First-principles data

| Crystal | Space group | System | Functional | Result |
|---|---|---|---|---|
| orthorhombic InLiO | No. 47 | under 2.5 GPa | r2SCAN | crystallographic density Dx 5.923 g/cm^3; mean nearest-neighbor separation 2.130 Å; mean bond length between the Li site and its 2 nearest neighbours 2.084 Å |
| orthorhombic Nb₅NiRhV | No. 25 | - | PBEsol | crystallographic density Dx 8.933 g/cm^3; mean nearest-neighbor separation 2.559 Å; lattice constant a 5.019 Å; unit cell dimension b 5.038 Å; c 4.977 Å; mean bond length between the Nb site and its 14 nearest neighbours 2.913 Å |
| rhombohedral AlCu₄Ni₂ | No. 160 | (0001) biaxial strain, ε = -0.8% | HSE06 | average DOS within approximately ±0.2 eV of the Fermi level 0.273 states/eV per atom; maximum local spin moment 1.085 μ_B |
| orthorhombic AlCaCo₂Y | No. 44 | - | PBEsol | K0 86 GPa |
| rhombohedral Co₆NbNi₃Ti₂ | No. 160 | - | SevenNet-l3i5 (machine-learned potential) | K0 182 GPa |
| orthorhombic Ce₂In₂La | No. 44 | under uniaxial strain of +0.8% in the [100] direction | PBEsol | maximum first-shell La–neighbour separation r_max 3.844 Å; ⟨ε⊥⟩ -0.347 % |
| tetragonal BLiN₂Zn | No. 119 | - | r2SCAN | C13 83.91 GPa; C33 236.1 GPa; C44 12.10 GPa; isotropic Poisson ratio (VRH) 0.372; polycrystalline longitudinal sound velocity 6.706 km/s; transverse sound velocity vt of the polycrystalline aggregate 3.028 km/s |
| cubic Ag₃HfNaTe₄ | No. 215 | - | r2SCAN | calculated minimum vertical band gap 2.468 eV |